When Li2Pt5Zn5 [Cmm2] (-0.5% biaxial strain in the (001) plane) is calculated with PET-MAD-S 1.6 (machine-learned potential), the E(ε) − E(0) is 0.541 meV atom⁻¹ and the avg. in-plane stress (+ = tension) is -1.008 GPa.

When a 2D slab of GeSSe (uniaxial ΔL/L0 = +1.2% along the in-plane direction orthogonal to a shortest lattice vector) is calculated with PBE, the E(ε) − E(0) is 1.081 meV atom⁻¹ and the 2D uniaxial stress σ (positive in tension) is 0.825 N/m.

When a 2D slab of InS (uniaxial ΔL/L0 = +1.6% along the in-plane direction orthogonal to a shortest lattice vector) is calculated with PBEsol, the E(ε) − E(0) is 1.389 meV atom⁻¹ and the 2D uniaxial stress σ (positive in tension) is 0.906 N/m.

When Ti4In2CO [P-3m1, no. 164] (-1% (0001) biaxial strain) is calculated with MACE-MPA-0 (machine-learned potential), the E(ε) − E(0) is 2.232 meV atom⁻¹ and the avg. in-plane stress (+ = tension) is -2.364 GPa.

When orthorhombic NiGe (-2% (010) biaxial strain) is calculated with MACE-MPA-0 (machine-learned potential), the E(ε) − E(0) is 3.726 meV atom⁻¹ and the avg. in-plane stress (+ = tension) is -2.167 GPa.

When alpha-quartz SiO2 [P3221, no. 154] (+1% (0001) biaxial strain, out-of-plane dimension fixed) is calculated with Vashishta (force field), the E(ε) − E(0) is 0.691 meV atom⁻¹ and the avg. in-plane stress (+ = tension) is 0.866 GPa.

We ran MACE-MPA-0 (machine-learned potential) on Li2TiWO6 [R3, no. 146] (+2.4% uniaxial strain parallel to [0001]) and found that its E(ε) − E(0) is 3.205 meV atom⁻¹ and its axial stress under uniaxial loading (tensile positive) is 4.094 GPa.

When CdZn6Se3Te4 [R3m, no. 160] (+1% (0001) biaxial strain) is calculated with PET-MAD-S 1.6 (machine-learned potential), the E(ε) − E(0) is 1.653 meV atom⁻¹ and the avg. in-plane stress (+ = tension) is 0.973 GPa.

When ordered Zr0.5Ti0.5O2 [Cm, no. 8] (+1.2% (010) biaxial strain) is calculated with PET-MAD-S 1.6 (machine-learned potential), the E(ε) − E(0) is 3.326 meV atom⁻¹ and the avg. in-plane stress (+ = tension) is 3.304 GPa.

We ran CHGNet 0.3.0 (machine-learned potential) on lead-tin yellow type I (Pb2SnO4) [P42/mbc, no. 135] (+2.4% (100) biaxial strain, out-of-plane dimension fixed) and found that its E(ε) − E(0) is 3.557 meV atom⁻¹ and its avg. in-plane stress (+ = tension) is 1.645 GPa.

When Zn4ZrSb2As2 [P4/mmm, no. 123] (-3% (001) biaxial strain) is calculated with PET-OMAD-S (machine-learned potential), the E(ε) − E(0) is 12.31 meV atom⁻¹ and the avg. in-plane stress (+ = tension) is -3.043 GPa.

We ran MACE-MPA-0 (machine-learned potential) on GeFe2O4 [Fd-3m, no. 227] (-1.2% (110) biaxial strain) and found that its E(ε) − E(0) is 2.121 meV atom⁻¹ and its avg. in-plane stress (+ = tension) is -2.510 GPa.

When WNb3Se7Te [P3m1] (+1.5% biaxial strain in the (0001) plane, other dimensions held) is calculated with PBE+D3(BJ), the E(ε) − E(0) is 5.053 meV atom⁻¹ and the avg. in-plane stress (+ = tension) is 2.655 GPa.

When CsKClI [R3m, no. 160] (shear strain of +2.25% between the [1-100] and [0001] directions) is calculated with PBE, the E(ε) − E(0) is 0.589 meV atom⁻¹ and the shear stress is 0.188 GPa.

When Co3PdMn2 [P3m1, no. 156] (shear strain of +2.25% between the [0001] and [11-20] directions) is calculated with PET-OMat-S (machine-learned potential), the E(ε) − E(0) is 1.398 meV atom⁻¹ and the shear stress is 1.652 GPa.

We ran PET-OMat-S (machine-learned potential) on FePtNi2 [Pmma, no. 51] (-1.2% uniaxial strain parallel to [100]) and found that its E(ε) − E(0) is 1.520 meV atom⁻¹ and its axial stress under uniaxial loading (tensile positive) is -3.332 GPa.